First-principles data

compound & case & method & remark & result \\
\hline
Sn-for-Al substitution at the (101̄0) 180° domain wall of wurtzite-structure AlN & zigzag inversion domain wall IDB*, defect charge +1, one defect in every 93 Å² of wall plane, wall held planar throughout its motion & LDA on r2SCAN+rVV10 geometries & not checked against measurements & domain-wall motion barrier without the defect, for the same wall area 2.976 eV \\
ferroelectric orthorhombic HfO₂ & Ti_Hf-Oᵢ, lowest-energy configuration for each charge state & r2SCAN meta-GGA & not checked against measurements & relaxation volume of the defect with charge 0 4.1 Å^3; slope of the defect formation energy versus biaxial strain in the (001) plane (tensile positive) for charge state 0 -13 meV/%; ∂E_form/∂ε for [100] uniaxial loading with free lateral relaxation, tensile strain positive, charge 0 -33 meV/% \\
a Ga vacancy with added 3 H near the interface of amorphous Al2O3 on amorphous InGa3Zn2O8 & 2.2 Å into the amorphous InGa3Zn2O8 from interface 1 & r2SCAN meta-GGA & one site in one model; shallow levels aren't counted; includes a wider rearrangement of the stack & stable charge state at the a-InGa₃Zn₂O₈ VBM 3 e; q(EF = E_CBM), a-InGa₃Zn₂O₈ 0.00 e \\
gaseous isopropylamine (iPrNH2) & N atom (bonded to 2 H and C), single molecule in vacuum & r2SCAN ΔSCF on r2SCAN+rVV10 geometries & - & N 1s BE (vs. E_vac, one-point calibration to experiment) 404.68 eV; N 1s chemical shift referenced to the nitrogen atom bonded to 3 H in the free NH₃ molecule -0.84 eV; initial-state term of ΔEB(N 1s) relative to N attached to 3 H in NH₃ gas -0.03 eV; screening term in ΔEB(N 1s) relative to N bound to 3 H in NH₃(g) -0.81 eV \\
polar orthorhombic HfO₂ (space group 29) with cation-site Al at 6.25% and compensating O vacancies on 1.56% of the O sublattice & in-plane cell vectors of the polar phase's (001) plane scaled by +3% biaxial strain, own orientation of lowest energy, one special quasi-random Hf₃₀Al₂O₆₃ cell & DFT-LDA & not checked against measurements & smallest of the three pseudocubic lattice parameters 4.865 Å; middle pseudocubic lattice parameter 5.107 Å; largest of the three pseudocubic cell lengths 5.322 Å \\
amorphous SiO2 with 4.1 OH per nm² & reaction O-H* + MoF6 → O-MoF5* + HF at a full inhibitor layer of trimethoxy(propyl)silane (bound by Si(nPr)(OMe)3 + H* → SiC5H13O2* + CH4O; 2.8 per nm²), 1.45 nm² cell, gas at 10 Pa & transition-state theory on optB88-vdW//r2SCAN+rVV10 & not checked against measurements; one patch of a glass that a learned potential made; the slab has a lower form; with estimated vibrations & common logarithm of the net per-site reaction rate in s⁻¹ at 250 °C, competition from other reactions ignored -19.0; common logarithm of the net per-site reaction rate in s⁻¹ at 400 °C, competition from other reactions ignored -14.6; common logarithm of the net per-site reaction rate in s⁻¹ at 550 °C, competition from other reactions ignored -11.7 \\
the gas-phase dissociative electron attachment e⁻ + GaMe2(vinyl) → GaMe(vinyl) + CH3⁻ & - & r2SCAN-D4//ωB97X-D3(BJ) & not checked against measurements & thermodynamic threshold (T = 0 K) 3.14 eV \\
bare MgO(100) & Si atom (bonded to 3 H and N, and to O of the surface) of intact adsorbed SiH3(NiPr2), coverage 0.71 per nm² & r2SCAN ΔSCF on r2SCAN+rVV10 geometries & not checked against measurements & Si 2p3/2 BE shift from the gas-phase SiH₃(NiPr₂) value for Si with bonds to 3 H and N -1.30 eV; initial-state part of the Si 2p3/2 shift (relative to Si bonded to 3 H and N in gaseous SiH3(NiPr2)) -0.04 eV; final-state (screening) part of the Si 2p3/2 shift (relative to Si bonded to 3 H and N in gaseous SiH3(NiPr2)) -1.26 eV \\